r²SCAN ΔSCF on r²SCAN+rVV10 geometries predicts that a surface O atom (bonded to H and Si, and to In of the adsorbate; donating an H bond to Cl; 0.1 Å above the adsorbate-free surface's top heavy atom) beside the adsorbed product of the step In-O-H* + HfCl4 → In-O-HfCl3* + HCl (earlier: InMe3 binds at O-H and loses Me as CH4, then H2O replaces the grafted group's Me with OH, releasing CH4 (twice)) on (101)-oriented α-cristobalite SiO2 with a single-silanol surface concentration of 4.9 × 10¹⁴ cm⁻² (surface coverage 0.61 nm⁻²) (remark: its lab check passed, but had no case like this; the product may have lower forms) has an O 1s core ionization energy (relative to the vacuum level of the surface with no adsorbate, calibrated using one experimental peak) of 539.32 eV, an O 1s chemical shift referenced to the substrate's own O 1s line of 1.35 eV, an O 1s BE shift from the substrate line (initial-state part only) of 1.46 eV and a final-state contribution to the O 1s core-level shift relative to the substrate peak of -0.11 eV.
r²SCAN ΔSCF on r²SCAN+rVV10 geometries predicts that a surface O atom (bonded to 3 Hf, and to Hf of the adsorbate; 1.3 Å below the adsorbate-free surface's top heavy atom) beside reacted Hf(NMe2)4 (split into C6H18HfN3 (on Hf and O) and C2H7N (with H from the slab, with no bond to the surface)) on surface-hydroxylated m-HfO2(-111) (2.3 OH_t and 2.3 OH_br per nm²) (surface coverage 0.76 nm⁻²) (remark: its lab check passed, but had no case like this; other products may be lower) has an O 1s core ionization energy (relative to the vacuum level of the surface with no adsorbate, calibrated using one experimental peak) of 535.14 eV, an O 1s chemical shift referenced to the substrate's own O 1s line of -0.06 eV, an O 1s BE shift from the substrate line (initial-state part only) of -0.05 eV and a final-state contribution to the O 1s core-level shift relative to the substrate peak of -0.01 eV.